Simulation summary

interstitial H near the interface of SiO2 on relaxed Si0.25Ge0.75(001), 1.2 Å into the amorphous SiO2 from interface 2, bonded to 1 Ge at charge +1, bonded to 1 Si at charge -1; TASK (remark: one site in one model; one charge is only metastable; its rebonding leaves an atom further out short of a bond; the same calculation in HSE06 missed its lab check); thermodynamic charge transition level ε(+1/0) referenced to the Si$_{0.25}$Ge$_{0.75}$ valence band maximum: -0.02 eV